Calculated properties

Ni₂GaO₄ (#141), zinc dopant on a gallium site, substitution level 1/4 by HSE06 (remark: doubtful: it includes the strain energy of another functional's geometry) → ΔE_sub 1.93 eV
Ti₃In (#221), gold dopant on an indium site, substitution level 1/8 by r2SCAN → ΔE_sub -0.43 eV